Simulation summary

1. Ba₂SrW₂O₉ (space group R3̄m, no. 166): LDA electron effective mass 0.87 m_0